With BEEF-vdW, we obtain for orthorhombic Mo₂PtNi (Pmm2, No. 25) a DOS within ~0.2 eV of E_F of 0.854 states/eV per atom and an average Fermi velocity of 3.235 10⁵ m/s.
With HSEsol, we obtain for tetragonal AgCuIn (I4mm, No. 107) a DOS within ~0.2 eV of E_F of 0.198 states/eV per atom and an average Fermi velocity of 13.89 10⁵ m/s.
Calculations on tetragonal WIr₄Al₅ (P4/mmm, No. 123) with HSE06 yield a DOS within ~0.2 eV of E_F of 0.242 states/eV per atom.
With LDA, we obtain for tetragonal NiPt₅Fe₂ (I4/mmm, No. 139) (under biaxial strain of -1.2% in the (001) plane) a DOS within ~0.2 eV of E_F of 1.223 states/eV per atom, a spin polarisation in the vicinity of the Fermi level of -55.94 % and a highest spin magnetic moment among all atomic sites of 3.009 μ_B.
With SG4, we obtain for orthorhombic Ti₅Te (Cmmm, No. 65) (under 12 GPa) a DOS within ~0.2 eV of E_F of 1.332 states/eV per atom.
With LDA, we obtain for L12 CrPd₃ ([110], [001] shear strain component = +6.75%) (remark: not the ground state) a DOS within ~0.2 eV of E_F of 1.396 states/eV per atom, an average Fermi velocity of 2.412 10⁵ m/s, a spin polarisation in the vicinity of the Fermi level of 59.78 % and a highest spin magnetic moment among all atomic sites of 2.566 μ_B.
With PBEsol, we obtain for orthorhombic Zr₂VB₄ (Immm, No. 71) a DOS within ~0.2 eV of E_F of 0.420 states/eV per atom.
With r²SCAN, we obtain for hexagonal ScAgSn (P-6m2, No. 187) a DOS within ~0.2 eV of E_F of 0.508 states/eV per atom, an average Fermi velocity of 4.922 10⁵ m/s, a Drude plasma energy ħω_p averaged over directions of 4.097 eV, a ħω_p,ab of 3.600 eV, a Drude plasma energy ħω_p along the c axis of 4.944 eV and a ρ × λ (directional average) of 16.23 10⁻¹⁶ Ω m².
Calculations on orthorhombic ScTi₂N (Cmmm, No. 65) with HSE06 yield a DOS within ~0.2 eV of E_F of 0.600 states/eV per atom, an average Fermi velocity of 3.424 10⁵ m/s, a polycrystalline shear modulus in the Voigt-Reuss-Hill approximation of 76.85 GPa, a Hill Young's modulus E_H of 192.9 GPa, a VRH Poisson's ratio of 0.255 and a speed of sound (longitudinal, polycrystalline) of 7.399 km s⁻¹.
Calculations on rhombohedral Sc₄S (R-3m, No. 166) with LDA (VWN) yield a DOS within ~0.2 eV of E_F of 1.417 states/eV per atom.
Calculations on orthorhombic Y₂RhCdAl₄ (Amm2, No. 38) with MS2 yield a DOS within ~0.2 eV of E_F of 0.343 states/eV per atom.
Calculations on hexagonal ScNiSi (P-62m, No. 189) (in the ScNiAl lattice) with HSE06 yield a DOS within ~0.2 eV of E_F of 0.274 states/eV per atom.
Calculations on orthorhombic FeRhNi₄ (Amm2, No. 38) with HISS yield a DOS within ~0.2 eV of E_F of 0.300 states/eV per atom, a spin polarisation in the vicinity of the Fermi level of -17.73 % and a highest spin magnetic moment among all atomic sites of 3.535 μ_B.
With HSE06, we obtain for Ni2B (I4/mcm) (+1.2% uniaxial strain along [001]) a DOS within ~0.2 eV of E_F of 0.366 states/eV per atom, an elastic strain energy of 0.986 meV per atom and a longitudinal stress in uniaxial tension (+) or compression (−) of 3.375 GPa.
Calculations on tetragonal Hf₃TiPd₂ (P4mm, No. 99) with LDA yield a DOS within ~0.2 eV of E_F of 0.628 states/eV per atom.
With SG4, we obtain for TaRuCo (P63/mmc) (at 3 GPa) a DOS within ~0.2 eV of E_F of 0.647 states/eV per atom.
Calculations on monoclinic Ta₂AgPdAl₂ (C2/m, No. 12) (in the Ta₂CuPdAl₂ lattice) with r²SCAN yield a DOS within ~0.2 eV of E_F of 0.555 states/eV per atom.
Calculations on tetragonal SrPdGa₃ (I4mm, No. 107) with r²SCAN+rVV10 yield a DOS within ~0.2 eV of E_F of 0.380 states/eV per atom.
With r²SCAN+D3(BJ), we obtain for trigonal HfZr₂Se₃Te₃ (P3m1, No. 156) (under 3 GPa) a DOS within ~0.2 eV of E_F of 0.208 states/eV per atom.
Calculations on orthorhombic Ca₂RhCuGa (Imm2, No. 44) with LDA yield a DOS within ~0.2 eV of E_F of 0.513 states/eV per atom.
With r²SCAN, we obtain for monoclinic SnPbGe₃Si₃ (Pm, No. 6) (under biaxial strain of -1% in the (001) plane) a DOS within ~0.2 eV of E_F of 0.042 states/eV per atom, an elastic strain energy of 2.327 meV per atom and a direction-averaged in-plane stress σ_ip (positive for tension) of -1.476 GPa.
With r²SCAN+SOC, we obtain for tetragonal V₂MoRh (P4/mmm, No. 123) a DOS within ~0.2 eV of E_F of 1.105 states/eV per atom and an average Fermi velocity of 3.038 10⁵ m/s.
Calculations on orthorhombic AgAuIn₂Bi₂ (F222, No. 22) with optB88-vdW yield a DOS within ~0.2 eV of E_F of 0.412 states/eV per atom.
With TM, we obtain for rhombohedral AgNiTe₂ (R-3m, No. 166) a DOS within ~0.2 eV of E_F of 0.615 states/eV per atom and an average Fermi velocity of 5.546 10⁵ m/s.